At the HSE06 hybrid DFT level, Nb2RuCu (space group P4/mmm) shows a formation energy per atom of -0.1 eV per atom.
At the PET-OMat-S (machine-learned potential) level, HgBa4 (space group I4/m) shows a formation energy per atom of -0.2 eV per atom.